Calculated properties

NbO-type molybdenum mononitride, F incorporated on the N sublattice (FN), substituted fraction x = 1/12
functional: HISS
density of states within about 0.4 eV of the Fermi energy: 0.277 states/eV per atom

La2Cr2CSi2 [I4/mmm, No. 139]
functional: DFT (LDA)
density of states within about 0.4 eV of the Fermi energy: 0.889 states/eV per atom

Ta2NbN3 [Amm2], O substituting for N (next to 6 Ta), 6.67% O
functional: DFT (LDA)
density of states within about 0.4 eV of the Fermi energy: 0.101 states/eV per atom

W2TiMoS8 [Pmm2, No. 25], neutral S vacancy defect (VS) (next to 2 Ti and 1 W), calculated in a cell of 24 atoms
functional: rev-vdW-DF2
remark: doubtful: the average over energy may be far from the value at the Fermi level itself, and can even change the other way
density of states within about 0.4 eV of the Fermi energy: 0.180 states/eV per atom

Ti5WRu6 [Immm, No. 71]
functional: optB86b-vdW
density of states within about 0.4 eV of the Fermi energy: 0.827 states/eV per atom

6H-BaRuO3 [P63/mmc], Ca substituting for Ba (site 2 of 2), 1 in 6
functional: BEEF-vdW
density of states within about 0.4 eV of the Fermi energy: 0.699 states/eV per atom

Co4InO8 [F-43m, No. 216], Ni incorporated on the Co sublattice (NiCo), substituted fraction x = 1/8
functional: vdW-DF-C09
density of states within about 0.4 eV of the Fermi energy: 0.803 states/eV per atom
DOS spin polarization near E_F: -14.50 %
total spin magnetic moment of the cell: 0.858 μ_B
highest spin magnetic moment among all atomic sites: 0.186 μ_B

La5Co2Sn [Fmmm, No. 69], Ru incorporated on the Co sublattice (RuCo), substituted fraction x = 1/8
functional: hybrid DFT (HSE06)
density of states within about 0.4 eV of the Fermi energy: 0.779 states/eV per atom

TaMoRu3Pt3 [P-6m2]
functional: TM
density of states within about 0.4 eV of the Fermi energy: 0.617 states/eV per atom

NbW3Mo2 [P4/mmm, No. 123], neutral Mo vacancy defect (VMo), calculated in a cell of 24 atoms
functional: HISS
density of states within about 0.4 eV of the Fermi energy: 0.426 states/eV per atom

C11b Cr2Al [I4/mmm]
functional: HISS
density of states within about 0.4 eV of the Fermi energy: 0.400 states/eV per atom

TaRuP [Pnma], Cr substituting for Ru, 1 in 8
functional: DFT (PBEsol)
density of states within about 0.4 eV of the Fermi energy: 0.465 states/eV per atom

ZrIr2Cu [P4/mmm, No. 123], Au incorporated on the Ir sublattice (AuIr), Au doping level: 25%
functional: hybrid DFT (HSE06)
density of states within about 0.4 eV of the Fermi energy: 0.205 states/eV per atom

ZrRhAl5 [P4/mmm, No. 123], Zn incorporated on the Al sublattice (ZnAl) (12-fold site), Zn doping level: 10%
functional: DFT (LDA)
density of states within about 0.4 eV of the Fermi energy: 0.276 states/eV per atom

PdSn6Bi2 [P31m, No. 157], neutral Bi self-interstitial (Bi_i), calculated in a cell of 27 atoms
functional: DFT (PBEsol)
density of states within about 0.4 eV of the Fermi energy: 0.479 states/eV per atom

Ti2ZrMoC4 [R3m, No. 160], neutral C vacancy defect (VC) (next to 3 Mo and 3 Ti), calculated in a cell of 32 atoms
functional: DFT (r2SCAN)
remark: doubtful: the average over energy may be far from the value at the Fermi level itself, and can even change the other way
density of states within about 0.4 eV of the Fermi energy: 0.272 states/eV per atom